Computed values

NiRuF₆ (P312, trigonal), uniaxially strained by -3% along [11̄00] | r2SCAN | average transverse strain 0.897 %